Calculated properties

According to LAK on r2SCAN geometries, an O atom (bonded to 3 Ga at 1.84 to 2.00 Å) in amorphous InGaO_x (In/Ga = 1/5) (quenched structure 1, no defects) (remark: such values missed their lab check; a learned potential made the glass) has a ¹⁷O quadrupole coupling C_Q (eQV_zz/h) of 4.08 MHz.

At the DD-r2SCAN level, the vacancy-tin pair ($\mathrm{V_{O}}$–$\mathrm{Sn_{Ga}}$) in InGaZnO$_4$ (P2/m) (cation-ordered structure, O site coordinated by 2 Ga + 2 Zn, average distance 1.99 Å, total magnetic moment 0 μB for q = +3 and 1 μB for q = +2, metastable configuration for q = +3) (remark: one charge is never the lowest (negative U); the pair isn't bound at some charges; from an extrapolated curve; such barriers missed their lab check, and real ones can be far lower) shows a classical thermal barrier for electron capture from the 1D configuration-coordinate model, starting charge state +3 of 0.20 eV.

At the RPBE//r2SCAN+rVV10 level, the reaction Zr(py)* + pyridine(g) → Zr(py)2* (py = pyridine) at a top Zr atom (originally bonded to already come out onto the surface, 6.4 Å from its site, and has 6 F) on fluorinated m-ZrO$_2$($\bar{1}$11), F areal density 18.0 × 10¹⁴ cm⁻² (after surface restructuring, in a cell of 1.33 nm²) (remark: not checked against measurements; crowded by its periodic images; includes a rearrangement of the surface; the surface has many rebuilt forms, and lower ones may exist; the surface is metastable, as it has a lower form) shows a reaction energy of ligand uptake of -0.45 eV.

At the r2SCAN+rVV10 level, the reaction H* + H* → H2(g) (recombinative desorption) at neighbouring atoms of two dimers in one row (Ge-H and Ge-H) on H-covered Si0.5Ge0.5(001)-2×1, strained to the lattice of Si (−2.0%) (2.36 nm² cell) (remark: one random arrangement of the alloy) shows a zero-point correction to ΔE$_{rxn}$, to the separated products of -0.14 eV.

At the r2SCAN+rVV10//rev-vdW-DF2 level, Br loss from SiBr$_2$CH$_3$* to give SiBrCH$_3$* and Br* on the Si-terminated (210) facet of TiSi (axis convention b < c < a) (remark: the same calculation in rev-vdW-DF2 missed its lab check) shows an activation energy (E$_a$) relative to the adsorbed reactant state of 0.11 eV.

At the ωB97X-D3(BJ) level, the gas-phase TS connecting the reactants WCl$_5$ and HOSiH$_2$OSiH$_2$OH with the products W(OSiH$_2$OSiH$_2$OH)Cl$_4$ and HCl (doublet path; path: proton relay through the neighboring OH; second reactant: a molecular model of a pair of neighbouring silanols; surface modeled: silica) shows an interatomic distance R(W-Cl) of the cleaving bond of 2.46 angstrom, a Mayer bond index of the breaking W···Cl bond of 0.69, a H-O distance (shorter breaking bond) of 1.04 Å, a H-O Mayer bond order (shorter breaking bond) of 0.73, a H-O distance (longer breaking bond) of 1.69 Å and a H-O Mayer bond order (longer breaking bond) of 0.10.

According to ωB97M-V/SMD//B3LYP-D4, the second transition state in the aqueous oxidation of the Si-Si bond of SiHF2-SiH3 (a cluster model of silicon) by peracetic acid (3 further explicit waters, etchant at 1 mol/L, multistep oxidation; at this point: 2 Si-O bonds form, Si-Si breaks and O-O breaks) has a WBI(Si–Si_leaving) of 0.70, a q$_{IAO}$(central Si) of 1.43 e, an intrinsic atomic orbital (IAO) charge of the departing silicon of 0.34 e and a bond order (Wiberg) of the nascent Si–O bond of 0.06.

According to r2SCAN+rVV10, the reaction AlMe2(OiPr) → AlMe(OiPr)* + Me* (dissociative adsorption) on clean Ir(111) (surface supercell of 1.02 nm²) has a zero-point vibrational energy (ZPVE) correction to the barrier height, measured from the adsorbed state of -0.03 eV, a ΔE$_{ZPE}$ of the TS with respect to the separated reactants of 0.00 eV, a ZPE shift of the initial-state adsorption energy (before reaction) of 0.03 eV and a ZPE correction to the reaction energy, separated reactants → product of 0.00 eV.